First-principles data

Mg3InSc4Ni2 (Amm2) was studied in MACE-MPA-0 (machine-learned potential), where its bulk modulus equals 57 GPa. Zn4S3Te (I-42m) was studied in MACE-MPA-0+D3(BJ) (machine-learned potential), where its bulk modulus equals 68 GPa. Within PET-OMAD-S (machine-learned potential), Ga7P2As5 (R3m) is found to have a bulk modulus of 67 GPa. Within HSE06, Nb2MoAu (Fm-3m) (remark: doubtful: the cell is unstable against strain in DFT) is found to have a bulk modulus of 215 GPa. Zn3HgW2O8 (P1) was studied in MACE-MPA-0+D3(BJ) (machine-learned potential), where its bulk modulus equals 66 GPa. Zr3Pt2PdZn3 (P-62m) was studied in PET-OMAD-S (machine-learned potential), where its bulk modulus equals 144 GPa. Within PBEsol+D3(BJ), Mg6SnO8 (Fm-3m) is found to have a bulk modulus of 142 GPa. Within PET-OMAD-S (machine-learned potential), PtAl7 (P-1) is found to have a bulk modulus of 100 GPa. Cd3HgSTe3 (R3m) was studied in PBEsol, where its bulk modulus equals 44 GPa. Within HSE06, TaRhNi4 (F-43m) is found to have a bulk modulus of 256 GPa. Within HSE06, V2Co (I4/mcm) is found to have a bulk modulus of 237 GPa. Within PBEsol, Ta2V2CN3 (Pm) is found to have a bulk modulus of 338 GPa. ZnSnCl6 (R-3) was studied in LDA, where its bulk modulus equals 43 GPa. Within MACE-MPA-0 (machine-learned potential), Nb3TiC4 (Cmmm) is found to have a bulk modulus of 313 GPa. Mg6HgO7 (Immm) was studied in PET-OMAD-S (machine-learned potential), where its bulk modulus equals 148 GPa. Within PBEsol, Ge3Sn3Se2Te4 (C2/m) is found to have a bulk modulus of 51 GPa. Within PBEsol, Al5P3As2 (R3m) is found to have a bulk modulus of 81 GPa. HfRuCu4 (F-43m) was studied in PET-OMat-S (machine-learned potential), where its bulk modulus equals 172 GPa. Within PBEsol, RhAsSe (P2_13) is found to have a bulk modulus of 152 GPa. MgCdZn5S7 (R3m) was studied in MACE-MPA-0 (machine-learned potential), where its bulk modulus equals 64 GPa. MoZn3 (Pmm2) was studied in PET-OMAD-S (machine-learned potential), where its bulk modulus equals 136 GPa. Within SevenNet-l3i5 (machine-learned potential), Mg4RhCu (P4/mmm) is found to have a bulk modulus of 64 GPa. Ta3Mg (P4/mmm) was studied in HISS, where its bulk modulus equals 130 GPa. Zr2AuAl2 (P4/mbm) was studied in PET-OMat-S (machine-learned potential), where its bulk modulus equals 110 GPa.